Computed values

1. Ca₃Ta₄O₁₂ (space group #155): r2SCAN magnetic moment 0.00 μB/atom
2. PbHg₃CdZn₄Sn₃O₁₆ (space group #3): r2SCAN magnetic moment 0.00 μB/atom
3. Ti₂SiC (space group #166): r2SCAN magnetic moment 0.00 μB/atom
4. NbW₉ (space group #2): r2SCAN magnetic moment 0.00 μB/atom
5. MnV₃N₄ (space group #221): r2SCAN (remark: the magnetic order is undecided) magnetic moment 0.00 μB/atom